Calculated properties

Within r2SCAN meta-GGA, TaN (Fm-3m, #225) (remark: not checked against measurements) is found to have an area-normalized bulk ballistic conductance G_bal/A along [111] at 300 K of 1.69 ×10¹⁵ S/m². AlCu3 (Pmmn, #59) (with the a axis shorter than b) was studied in PBEsol on rescaled r²SCAN geometries (remark: not checked against measurements), where its area-normalized bulk ballistic conductance G_bal/A along [100] at 300 K equals 1.06 ×10¹⁵ S/m².